ZrNBr on PbI2; r2SCAN+rVV10 with HSE06 band edges; electron barrier from the bottom layer into the top layer: -0.180 eV
W0.75Mo0.25S2/WSTe vdW heterojunction; r2SCAN+rVV10 with HSE06 band edges; electron barrier from the bottom layer into the top layer: -0.896 eV
boron nitride/In2Se3-down vdW heterojunction; r2SCAN+rVV10 with HSE06 band edges; electron barrier from the bottom layer into the top layer: 2.95 eV
PtSeS/hafnium diselenide vdW heterojunction; r2SCAN+rVV10 with HSE06 band edges; electron barrier from the bottom layer into the top layer: 0.168 eV
zirconium nitride bromide/In2Se3-tet vdW heterojunction; r2SCAN+rVV10 with HSE06 band edges; electron barrier from the bottom layer into the top layer: -0.443 eV
MgPSe3/MoSTe vdW heterojunction; r2SCAN+rVV10 with HSE06 band edges; electron barrier from the bottom layer into the top layer: -0.323 eV
CH on SnSe; r2SCAN+rVV10 with HSE06 band edges; electron barrier from the bottom layer into the top layer: 1.97 eV
gallium telluride/tungsten sulfoselenide vdW heterojunction; r2SCAN+rVV10 with HSE06 band edges; electron barrier from the bottom layer into the top layer: 0.445 eV